Computed values

[r2SCAN+rVV10 on r2SCAN geometries] fluorinated monoclinic ZrO2(-111), with 18.0 F per nm², recoil ejection of ZrF from the surface, kick along the outward normal to the group ZrF as a whole, which has 3 Zr-O and 4 Zr-F bonds to the surface and whose Zr lies 1.80 Å below the highest atom, 1.33 nm² cell at 0 K (remark: not checked against measurements): frozen-atom removal energy (to take neutral ZrF far away with every atom frozen) = 20.28 eV
[PBEsol on r2SCAN geometries] a-HfO2, initially bare, with O swapped for 2 F at 2.5 nm⁻², recoil ejection of HfF from the surface, Hf at z_top − 1.83 Å (z_top = highest atom), HfF kicked as one unit along the outward normal, bonded to the surface via 2 Hf-O and 2 Hf-F, A = 1.19 nm², T = 0 K (remark: not checked against measurements; a learned potential made the glass): frozen-atom removal energy (to take neutral HfF far away with every atom frozen) = 19.34 eV
[r2SCAN+rVV10 on r2SCAN geometries] bare Cu2O(111), recoil ejection of Cu from the surface, kick along the outward normal to the Cu atom, which has 1 Cu-O bond to the surface and lies 1.23 Å below the highest atom, 1.24 nm² cell at 0 K (remark: not checked against measurements): frozen-atom removal energy (to take neutral Cu far away with every atom frozen) = 3.97 eV
[PBEsol on r2SCAN geometries] (100) surface of TiN, initially bare, where 5.6 N per nm² are each replaced by 2 O, recoil ejection of TiO from the surface, kick along the outward normal to the group TiO as a whole with ligands that it shared with its neighbours, which has 1 Ti-N, 3 Ti-O and 1 O-Ti bonds to the surface and whose Ti is outermost, 0.71 nm² cell at 0 K (remark: not checked against measurements): frozen-atom removal energy (to take neutral TiO far away with every atom frozen) = 13.03 eV
[r2SCAN+rVV10 on r2SCAN geometries] monolayer of MoS2, then modified (S replaced by 2 O: 2.9 per nm²), recoil ejection of O from the surface, kick along the outward normal to the O atom, which has 1 O-Mo bond to the surface and is outermost, 1.40 nm² cell at 0 K (remark: not checked against measurements): frozen-atom removal energy (to take neutral O far away with every atom frozen) = 6.38 eV
[PBEsol on r2SCAN geometries] chlorinated α-Al2O3(0001), with 5.1 terminal Cl and 5.1 bridging OH per nm², recoil ejection of AlCl from the surface, kick along the outward normal to the group fragment of 1 Al and 1 Cl as a whole, which has 3 Al-O bonds to the surface and whose Al lies 2.09 Å below the highest atom, 1.37 nm² cell at 0 K (remark: not checked against measurements): frozen-atom removal energy (to take neutral fragment of 1 Al and 1 Cl far away with every atom frozen) = 10.71 eV
[r2SCAN+rVV10 on r2SCAN geometries] 2×1 reconstructed Si0.5Ge0.5(100) surface, each dimer atom bearing one H, with F substituted for H at a density of 4.9 per square nanometre, recoil ejection of F from the surface, topmost F, bonded to 1 surface Si atom, initial velocity along the outward normal, 1.22 nm² supercell, T = 0 K (remark: not checked against measurements): frozen-atom removal energy (to take neutral F far away with every atom frozen) = 6.74 eV
[r²SCAN] uncovered MgO(100) substrate, recoil ejection of O from the surface, O on top of the slab, bound to the surface by 5 O-Mg bonds, kicked 50° off the outward normal along a random unobstructed azimuth, 1.41 nm² lateral cell, 0 K (remark: not checked against measurements): frozen-atom removal energy (to take neutral O far away with every atom frozen) = 9.51 eV
[RPBE on r2SCAN geometries] bare wz-ZnO(10-10), recoil ejection of Zn from the surface, Zn recoil perpendicular to and away from the surface, site 0.84 Å below the outermost atom, 4 Zn–O surface bonds, cell area 1.34 nm², 0 K (remark: not checked against measurements): frozen-atom removal energy (to take neutral Zn far away with every atom frozen) = 5.84 eV
[HSE06 on r2SCAN geometries] uncovered GaP(110) substrate, recoil ejection of Ga from the surface, Ga recoil perpendicular to and away from the surface, site 0.60 Å below the outermost atom, 3 Ga–P surface bonds, cell area 1.25 nm², 0 K (remark: not checked against measurements): frozen-atom removal energy (to take neutral Ga far away with every atom frozen) = 6.38 eV
[RPBE on r2SCAN geometries] bare NiSi(010), in the setting Pnma, whose b is the shortest axis, recoil ejection of Si from the surface, kick 25° from the outward normal at a random open azimuth to the Si atom, which has 4 Si-Ni and 1 Si-Si bonds to the surface and lies 0.01 Å below the highest atom, 1.13 nm² cell at 0 K (remark: not checked against measurements): frozen-atom removal energy (to take neutral Si far away with every atom frozen) = 5.37 eV
[RPBE on r2SCAN geometries] HF-modified H-Si(110) (originally one H on each top Si, 2.4 HF/nm² added), recoil ejection of SiF3 from the surface, T = 0 K, supercell area 1.25 nm², outward normal recoil of the whole SiF3 species, with its Si atom 0.95 Å deeper than the topmost atom and 1 Si–Si bond to the surface (remark: the same calculation in r2SCAN missed its lab check on differences between elements' cohesive energies): frozen-atom removal energy (to take neutral SiF3 far away with every atom frozen) = 2.68 eV
[RPBE on r2SCAN geometries] initially bare Ge(100), with buckled dimers (p(2×2)), then modified (added O: 1.6 per nm²), recoil ejection of Ge from the surface, kick along the outward normal to the Ge atom, which has 3 Ge-Ge and 2 Ge-O bonds to the surface and lies 0.82 Å below the highest atom, 1.28 nm² cell at 0 K (remark: the same calculation in r2SCAN missed its lab check on differences between elements' cohesive energies): frozen-atom removal energy (to take neutral Ge far away with every atom frozen) = 6.43 eV
[r2SCAN+rVV10 on r2SCAN geometries] initially clean Cu(111) with 6.1 F atoms added per nm², recoil ejection of CuF from the surface, kick along the outward normal to the group CuF as a whole with ligands that it shared with its neighbours, which has 9 Cu-Cu and 2 F-Cu bonds to the surface and whose Cu lies 1.44 Å below the highest atom, 0.66 nm² cell at 0 K (remark: the same calculation in r2SCAN missed its lab check on differences between elements' cohesive energies): frozen-atom removal energy (to take neutral CuF far away with every atom frozen) = 5.32 eV
[r2SCAN+rVV10 on r2SCAN geometries] initially bare Mo(100), then modified (added F: 20.2 per nm²), recoil ejection of F from the surface, kick along the outward normal to the F atom, which has 1 F-Mo bond to the surface and is outermost, 0.79 nm² cell at 0 K (remark: the same calculation in r2SCAN missed its lab check on differences between elements' cohesive energies; may be of another electronic state than r2SCAN's; not converged with the k-mesh): frozen-atom removal energy (to take neutral F far away with every atom frozen) = 6.06 eV
[RPBE on r2SCAN geometries] amorphous SiO2 bearing 2.1 trimethylsiloxy (OSiMe3) groups and 2.1 OH groups per nm², recoil ejection of H from the surface, outward normal impulse on the hydrogen atom, bound to 1 surface oxygen atom and recessed 3.80 Å from the highest atom, 1.45 nm² simulation cell at 0 K (remark: not checked against measurements; a learned potential made the glass): frozen-atom removal energy (to take neutral H far away with every atom frozen) = 5.24 eV
[HSE06 on r2SCAN geometries] GaN(10-10) with a single NH2 on each outermost Ga and a single H on each outermost N, recoil ejection of Ga(NH2) from the surface, Ga(NH2) with 3 Ga-N bonds to the surface given a translational kick straight out along the normal, its Ga starting 2.47 Å under the highest atom, in a 0.99 nm² cell at 0 K (remark: not checked against measurements): frozen-atom removal energy (to take neutral Ga(NH2) far away with every atom frozen) = 7.53 eV
[HSE06 on r2SCAN geometries] hydroxylated anatase TiO2(001), with 4.7 terminal OH per nm², recoil ejection of OH from the surface, T = 0 K, supercell area 1.28 nm², outward normal recoil of the whole OH species, with its O atom 0.75 Å deeper than the topmost atom and 1 O–Ti bond to the surface (remark: not checked against measurements): frozen-atom removal energy (to take neutral OH far away with every atom frozen) = 4.89 eV
[PBEsol on r2SCAN geometries] initially clean Al(111) with 3.6 Br atoms added per nm², recoil ejection of AlBr from the surface, AlBr recoiling as a unit along the outward normal, bound to the surface by 6 Al–Al bonds, its Al initially 2.35 Å below the uppermost atom, 0.83 nm² supercell at 0 K (remark: the same calculation in r2SCAN missed its lab check on differences between elements' cohesive energies): frozen-atom removal energy (to take neutral AlBr far away with every atom frozen) = 2.59 eV
[RPBE on r2SCAN geometries] oxygen-modified β-Si3N4(10-10) (formerly bare, 2 N substituted by 3 O, 3.0 per nm²), recoil ejection of Si from the surface, kick along the outward normal to Si, 2 Si-N and 2 Si-O bonds to the surface, 0.88 Å below the highest atom, 1.32 nm² cell at 0 K (remark: not checked against measurements): frozen-atom removal energy (to take neutral Si far away with every atom frozen) = 15.84 eV
[r2SCAN+rVV10 on r2SCAN geometries] initially clean W(110) with 3.5 F atoms added per nm², recoil ejection of WF from the surface, kick along the outward normal to the group WF as a whole with ligands that it shared with its neighbours, which has 10 W-W and 1 F-W bonds to the surface and whose W lies 1.57 Å below the highest atom, 0.85 nm² cell at 0 K (remark: the same calculation in r2SCAN missed its lab check on differences between elements' cohesive energies): frozen-atom removal energy (to take neutral WF far away with every atom frozen) = 11.04 eV
[PBEsol on r2SCAN geometries] pristine monoclinic WO3(001), recoil ejection of WO from the surface, WO with 5 W-O bonds to the surface given a translational kick straight out along the normal, its W starting 1.65 Å under the highest atom, in a 1.08 nm² cell at 0 K (remark: not checked against measurements): frozen-atom removal energy (to take neutral WO far away with every atom frozen) = 19.76 eV
[RPBE on r2SCAN geometries] fluorinated rutile GeO2(110), with 5.6 terminal F and 5.6 bridging F per nm², recoil ejection of O from the surface, O recoil perpendicular to and away from the surface, site 1.85 Å below the outermost atom, 3 O–Ge surface bonds, cell area 1.07 nm², 0 K (remark: not checked against measurements): frozen-atom removal energy (to take neutral O far away with every atom frozen) = 6.74 eV
[r²SCAN] initially adsorbate-free GaAs(110) slab with Cl added at an areal density of 8.9 nm⁻², recoil ejection of GaCl3 from the surface, T = 0 K, supercell area 1.35 nm², outward normal recoil of the whole GaCl3 species, with its Ga atom 1.78 Å deeper than the topmost atom and 1 Ga–Cl bond to the surface (remark: not checked against measurements): frozen-atom removal energy (to take neutral GaCl3 far away with every atom frozen) = 0.92 eV
[r2SCAN+rVV10 on r2SCAN geometries] uncovered RuO2(110) substrate, recoil ejection of O from the surface, outermost surface O, 2-fold coordinated to Ru, kicked straight out along the normal, lateral cell area 1.18 nm², 0 K (remark: not checked against measurements; r2SCAN probably overstates the slab's magnetism): frozen-atom removal energy (to take neutral O far away with every atom frozen) = 5.72 eV
[r2SCAN+rVV10 on r2SCAN geometries] fluorinated bixbyite In2O3(111) (3.4 bridging F nm⁻²), recoil ejection of O from the surface, θ = 50° from the outward normal, φ random over open azimuths, O with 3 O-In surface bonds sitting 0.63 Å beneath the highest atom, 1.78 nm² cell, T = 0 K (remark: not checked against measurements): frozen-atom removal energy (to take neutral O far away with every atom frozen) = 6.33 eV
[RPBE on r2SCAN geometries] AlN(10-10) with a single OH on each outermost Al and a single H on each outermost N, recoil ejection of Al(OH) from the surface, Al(OH) with 3 Al-N bonds to the surface given a translational kick straight out along the normal, its Al starting 2.16 Å under the highest atom, in a 0.93 nm² cell at 0 K (remark: not checked against measurements): frozen-atom removal energy (to take neutral Al(OH) far away with every atom frozen) = 8.31 eV
[HSE06 on r2SCAN geometries] 4H-SiC(0001), with one H on each top Si atom, recoil ejection of SiH from the surface, kick along the outward normal to the group SiH as a whole, which has 3 Si-C bonds to the surface and whose Si lies 1.49 Å below the highest atom, 0.98 nm² cell at 0 K (remark: not checked against measurements): frozen-atom removal energy (to take neutral SiH far away with every atom frozen) = 10.54 eV